Q: What does HSE give for strontium nitride hydride in R-3m?
A: The energy of formation is -0.61 eV per atom.